Calculated properties

[hybrid DFT (HSE06)] indium gallium zinc oxide InGaZnO4 in P2/m, #10, O_i, ordered-cation model, N↑ − N↓ equivalent to 0 μB at q = +2 and 1 μB at q = +1 (remark: one vibration describes it poorly; such values missed their lab check): effective phonon frequency ħΩ for charge state +2 in the +2/+1 configuration coordinate diagram = 42 meV, effective phonon frequency ħΩ for charge state +1 in the +2/+1 configuration coordinate diagram = 29 meV
[RPBE-D3//r2SCAN+rVV10] CF3 adsorbed on Si(100)-(2×1), with one OH and one H on each dimer, and every OH on the same side of the row, coverage 0.85 per nm², intact (remark: not checked against measurements; at best metastable, as a reacted form is lower in r2SCAN+rVV10; a bond of the surface opens): adsorption energy (negative if bound) = -0.74 eV
[transition-state theory on rev-vdW-DF2//r2SCAN+rVV10] W(110) (clean surface), bis(ethylbenzene)molybdenum adsorbed on a full inhibitor layer of 3-hexyne (bound by hexyne → C6H9* + ½ H2; 3.4 per nm²), surface cell area 1.48 nm², p = 10 Pa (remark: not checked against measurements; a structure isn't fully relaxed; with estimated vibrations): log10 of the fractional coverage of physisorbed or chemisorbed intact molecules in equilibrium with the gas at 250 °C, not counting reactions = -8.1
[r2SCAN+rVV10] RuCp2 adsorbed on hydroxylated monoclinic HfO2(-111), with 2.3 terminal OH, 2.3 bridging OH and 2.3 H2O per nm², 0.76 intact molecules per nm²: E_def(surface) = 0.32 eV, E(adsorbate in adsorbed geometry) − E(relaxed free adsorbate) = 0.03 eV, interaction energy between the deformed adsorbate and the deformed surface = -1.16 eV, change in nonlocal dispersion energy on adsorption = -0.55 eV
[rev-vdW-DF2//r2SCAN+rVV10] SiO2 (amorphous, OH surface density 4.1/nm²), etch step (*O)Si(OH)3 + H2O(g) → *OH + Si(OH)4(g) (H2O breaking the last Si-O back bond; once the site has reacted with 2 H2O), Si site with initial Si-O bond lengths of 1.62, 1.63, 1.63 and 1.63 Å, cleavage of the 1.63 Å bond, 1.45 nm² surface cell (remark: not checked against measurements; one patch of a glass that a learned potential made; one site of one small amorphous model; the surface is metastable, as it has a lower form): ΔE_ads prior to reaction (< 0 when bound) = -0.65 eV, overall reaction energy (isolated reactants to isolated products) = 0.70 eV, energy change on forming the adsorbed products from the separated reactants = -0.02 eV, desorption energy of the gas-phase product = 0.73 eV
[DFT (r2SCAN)] interstitial O in non-crystalline Ga2O3, at a site where it rests at charge 0 as a peroxide ion, with O bonded to Ga at 2.14 Å, Ga at 2.16 Å, and O bonded to Ga at 1.84 Å, Fermi level at the conduction band minimum, against ½O2 (remark: a learned potential made the glass; not checked against measurements, and a related check on crystals missed; a single hole may be bound too weakly; one site in one model): E^f (q = -1) = -0.80 eV
[scalar-relativistic Hartree-Fock] isolated neutral Ne–Tl diatomic system, lowest electronic state found, classical scattering, repulsive part of the potential, vs. center-of-mass energy (remark: not checked against measurements): momentum-transfer cross section at 100 eV = 3.78 Å², momentum-transfer cross section at 300 eV = 2.26 Å², momentum-transfer cross section at 1000 eV = 1.15 Å², momentum-transfer cross section at 3000 eV = 0.566 Å²
[ωB97M-V/SMD//B3LYP-D4 with 12 explicit outer waters] [WOF(OH)2(H2O)2](aq), octahedral, S = 1/2: combined IAO charge of all outer-sphere H2O molecules = 0.20 e
[DFT (r2SCAN)] [1-10] asymmetric tilt boundary Σ9 (771)/(-5-57) in fcc-Cu (remark: not checked against measurements; a lower structure may exist; may depend on the cell's size): work of separation into two free surfaces = 2.74 J/m²
[r2SCAN+rVV10] substrate-free ZrO2 film 5 cation layers thick, cut parallel to the (111) plane of the cubic Fm-3m crystal, in-plane lattice relaxed, with areas as cut, bare, held to its symmetry (remark: not checked against measurements; keeps its phase only while its symmetry is held): average bond length d_avg in cation layer 1 from the surface (mean of both sides of the slab) = 2.182 Å, average bond length d_avg in cation layer 2 from the surface (mean of both sides of the slab) = 2.182 Å, average bond length d_avg in cation layer 3 from the surface (mean of both sides of the slab) = 2.186 Å
[optB88-vdW//rev-vdW-DF2] surface step CH3C(O)O* + O* → CH2C(O)O* + OH* on the (110) face of molybdenum (remark: not checked against measurements): reaction energy with each species adsorbed separately = 0.92 eV
[r2SCAN+rVV10] Nb on Mo's site beside O on S's site in free-standing monolayer 2H-MoS2 (remark: not checked against measurements): formation energy when neutral (from bcc Nb, O2 gas, bcc Mo and α-S) = -2.04 eV
[ωB97M-V//ωB97X-D3(BJ)] gaseous CoCl2(AsH3), name: (arsine)dichlorocobalt: spin multiplicity of the ground state = 4
[optB88-vdW//rev-vdW-DF2] Ni(CH2CHCH2)2_ad → Ni(CH2CHCH2)(CH2CCH2)_ad + H_ad on δ-Ni2Si (100) (Ni-terminated, axes b < a < c) (remark: the same calculation in rev-vdW-DF2 missed its lab check): forward barrier E_a,fwd, referenced to the adsorbed reactant = 0.85 eV, E_TS − E(gas-phase reactant) = -1.87 eV
[r2SCAN+rVV10//rev-vdW-DF2] the reaction CH* → C* + H* on Ir(111) precovered with 7.8 CH per nm², 1.03 nm² cell (remark: the same calculation in rev-vdW-DF2 missed its lab check on clean surfaces' barriers): forward barrier E_a,fwd, referenced to the adsorbed reactant = 1.27 eV, reverse activation barrier from the separately adsorbed products = 0.49 eV, transition-state energy relative to that on the clean surface, both referenced to the gas phase = 0.89 eV
[transition-state theory on r2SCAN+rVV10] clean TiN(100), reaction Mo(NtBu)2(NMe2)2 → Mo(NtBu)2(NMe2)* + NMe2* (Mo(NtBu)2(NMe2)2 = bis(tert-butylimido)bis(dimethylamido)molybdenum) at a full inhibitor layer of butanethiol (bound by BuSH → C4H9S* + ½ H2; 5.6 per nm²), less one molecule per cell,, surface cell area 1.78 nm², p = 10 Pa (remark: not checked against measurements; a surface atom is drawn up, over an unknown barrier; from a constrained structure, not a true saddle; its electronic state is in doubt; the reference layer relaxed to a lower form; with estimated vibrations): k_B T² d ln k/dT for the reaction from the adsorbed state at 250 °C = 5.34 eV, log₁₀ of the Arrhenius prefactor for the surface reaction starting from the adsorbed state, in s⁻¹, at 250 °C = 8.6, log10[k(250 °C)/s⁻¹] for the adsorbed precursor state reacting = -42.9, log10 of the reactive sticking coefficient at 250 °C = -56.7